First-principles data

orthorhombic MnPb4 (Fmmm), +2% biaxial (001) strain at constant perpendicular cell length; PBEsol+DMFT (remark: not the ground state); highest long-lived on-site d-electron moment in the paramagnetic (PM) phase: 3.596 μ_B; largest instantaneous d-shell moment m_inst: 3.720 μ_B
hexagonal MnNiSi, at 6 gigapascals; PBEsol+DMFT; highest long-lived on-site d-electron moment in the paramagnetic (PM) phase: 2.071 μ_B; largest instantaneous d-shell moment m_inst: 2.673 μ_B
tetragonal MnFe3Ni12 (P4/mmm), uniaxial strain ε = -0.5% along [110]; PBEsol+DMFT; highest long-lived on-site d-electron moment in the paramagnetic (PM) phase: 3.420 μ_B; largest instantaneous d-shell moment m_inst: 3.605 μ_B
rhombohedral TiTaCo3Ag (R3m); PBEsol+DMFT; highest long-lived on-site d-electron moment in the paramagnetic (PM) phase: 0.621 μ_B; largest instantaneous d-shell moment m_inst: 1.655 μ_B; quasiparticle mass enhancement 1/Z: 1.905